Task: estimate the DFT (PBEsol) result for NiCu$_5$ in P$\bar{6}$m2, #187.
Answer: density of electronic states g(E) within roughly 0.2 eV on either side of the Fermi level 0.471 states/eV per atom and largest atomic spin magnetic moment 0.094 Bohr magnetons

Task: estimate the DFT (PBE) result for SnSi4C5 in R3m (+1.6% uniaxial strain along [0001], other dimensions held).
Answer: average nearest-neighbour interatomic distance 1.930 Å, shortest Si nearest-neighbour distance 1.876 Å and longest Si–X distance (X = first-shell neighbor) 1.950 Å

Q: What does DFT (PBEsol) give for Ga6P3As2Sb in Cm (+2% biaxial strain in the (010) plane, other dimensions held)?
A: The strain energy per atom is 8.944 meV per atom and the avg. in-plane stress (+ = tension) is 3.202 GPa.

Q: What does DFT (PBEsol) give for Zr$_6$Ba$_2$BCl$_{17}$ in I4/m, #87?
A: The hole effective mass (harmonic mean over directions) is 1.970 m₀.

Q: What does PET-MAD-S 1.6 (machine-learned potential) give for cubic PdSe$_2$?
A: The enthalpy of formation is -0.29 eV per atom.

Q: What does PBE+D3 give for GaInAsBi in P3m1, #156?
A: The computed band-gap energy is 0.00 eV.

Q: What does PBEsol+D3(BJ) give for a nanosheet of In$_2$SeS (remark: doubtful)?
A: The ionization energy is 5.94 eV.

Q: What does DFT (PBEsol) give for a sheet of W2Mo2S5Se3 (+2.4% uniaxial strain in its plane, at right angles to a shortest lattice vector) (remark: doubtful)?
A: The ionization energy is 5.38 eV.

Task: estimate the DFT (r2SCAN) result for Si$_3$As$_3$N in P6$_3$/m, #176 (+1.5% equibiaxial strain in (0001)).
Answer: unit-cell edge length a 9.394 Å, c-axis lattice parameter 3.785 Å, crystal density 3.709 g/cc, average nearest-neighbour interatomic distance 2.018 Å, shortest As nearest-neighbour distance 2.364 Å and longest As–X distance (X = first-shell neighbor) 2.410 Å

Q: What does vdW-DF2 give for AgNi in R$\bar{3}$m, #166?
A: The frequency of the lowest Γ-point optical mode (negative values denote imaginary frequencies) is 91.73 cm⁻¹.

Task: estimate the DFT (PBE) result for GaInNAs in R3m, #160.
Answer: enthalpy of formation 0.10 eV per atom

Task: estimate the MACE-MPA-0 (machine-learned potential) result for B$_5$NP$_2$As$_2$ in R3m, #160.
Answer: frequency of the lowest Γ-point optical mode (negative values denote imaginary frequencies) 88.15 cm⁻¹

Q: What does DFT-LDA give for VKSO$_6$ in P2$_1$2$_1$2$_1$, #19 (under +5.4% shear between [100] and [010])?
A: The average nearest-neighbour interatomic distance is 1.658 Å, the shortest V nearest-neighbour distance is 1.592 Å and the longest V–X distance (X = first-shell neighbor) is 1.792 Å.

Q: What does DFT (PBEsol) give for AlB$_2$P$_2$As in I$\bar{4}$m2, #119?
A: The hole effective mass (harmonic mean over directions) is 0.277 m₀, the Hill shear modulus is 87.98 GPa, the Young's modulus (Voigt–Reuss–Hill average) is 213.3 GPa, the c$_{11}$ is 253.6 GPa and the c$_{12}$ is 31.51 GPa.

Task: estimate the DFT (PBEsol) result for Sr2HfTiO6 in I4/m (remark: doubtful).
Answer: hole effective mass (harmonic mean over directions) 1.825 m₀

Q: What does DFT (PBEsol) give for GaScCu$_2$O$_4$ in P$\bar{3}$m1, #164?
A: The volume per atom is 11.8 Å³/atom.

Q: What does RPBE give for Cu$_6$Au in R$\bar{3}$m, #166 (-1% [0001] uniaxial strain)?
A: The density of electronic states g(E) within roughly 0.2 eV on either side of the Fermi level is 0.302 states/eV per atom.

Task: estimate the DFT (r2SCAN) result for Sn$_2$ZnMgO$_6$ in R3, #146 (keeping the CdZnSn$_2$O$_6$ lattice).
Answer: hole effective mass (harmonic mean over directions) 2.400 m₀

Task: estimate the MACE-MPA-0 (machine-learned potential) result for InNO$_4$ in P3$_1$21, #152.
Answer: frequency of the lowest Γ-point optical mode (negative values denote imaginary frequencies) 53.18 cm⁻¹

Q: What does revPBE give for antiperovskite InTi$_3$C?
A: The enthalpy of formation is -0.56 eV per atom.

Q: What does DFT (PBEsol) give for Bi$_6$SrBa in P4/mmm, #123 (-3% uniaxial deformation along [100], cell otherwise fixed)?
A: The average nearest-neighbour interatomic distance is 3.483 Å, the shortest Sr nearest-neighbour distance is 3.476 Å and the longest Sr–X distance (X = first-shell neighbor) is 3.539 Å.

Q: What does DFT (PBE) give for Zn$_4$CdS$_4$Te in R3m, #160 (-1% equibiaxial strain in (0001))?
A: The strain perpendicular to the (0001) plane is 0.626 %.

Task: estimate the DFT (r2SCAN) result for TiW$_2$HfO$_8$ in Pmmm, #47 (-2.4% biaxial strain in (010), no Poisson relaxation).
Answer: average nearest-neighbour interatomic distance 1.970 Å, shortest O nearest-neighbour distance 1.951 Å and longest O–X distance (X = first-shell neighbor) 2.019 Å

Q: What does DFT (PBEsol) give for Cu$_3$Ba$_2$YO$_7$ in Pmmm, #47 (+1% [100] uniaxial strain)?
A: The axial stress under uniaxial loading (tensile positive) is 1.323 GPa.